Computed values

Compound & Symmetry & System & Method & Remark & Result \\
\hline
LiNbPtZn & F-43m & - & LDA & - & mean electron effective mass 0.20 electron masses \\
Zn$_{6}$SSe$_{4}$Te & P3m1 & - & LDA & doubtful: it includes the strain energy of another functional's geometry & formation energy -0.54 eV per atom \\
NbAl$_{8}$ & I4/mmm & - & LDA & - & density of states within about 0.2 eV of the Fermi level 0.589 states/eV per atom \\
C12H8Br2AuN4 & P-1 & at 2.5 GPa & r²SCAN+D3(BJ) & doubtful: the average over energy may be far from the value at the Fermi level itself, and can even change the other way & density of states within about 0.4 eV of the Fermi level 0.104 states/eV per atom \\